crystal & case & functional & remark & stable charge state q for any EF in the a-In₂O₃ gap [e] \\
\hline
missing O atom with H added, near the boundary of amorphous HfO₂ on amorphous In₂O₃ & 2.0 Å into the amorphous HfO2 from interface 1 & DFT-r2SCAN & one site in one model; shallow levels aren't counted; the passivant doesn't stay bonded at the defect & 3 \\